Within r2SCAN, orthorhombic AgNa$_{2}$P (Cmcm, orthorhombic) is found to have a density of 3.573 g/cm³, a mean distance to the nearest neighbour of 2.703 Å, a lattice constant a of 8.618 Å, a lattice constant b of 7.149 Å, a lattice constant c of 5.577 Å and a mean distance from the P site to its 2 nearest neighbours of 2.438 Å. Within MACE-MPA-0 (machine-learned potential), tetragonal Cu$_{3}$Zr$_{2}$ (P4/nmm, tetragonal) is found to have a bulk modulus of 113 GPa.